Computed values

compound & symmetry & theory & maximum on-site magnetic moment [μB] & saturation magnetisation μ_0M_s [T] & energy advantage of parallel spin alignment over the best alternative arrangement [meV per magnetic atom] \\
\hline
Mn$_6$SnO$_8$ & Fm-3m & HSE06 & 4.29 & 0.00 & -68 \\
Ag$_4$AuGa$_3$(SO$_4$)$_8$ & C2/m & r2SCAN & 0.80 & 0.00 & -3.1 \\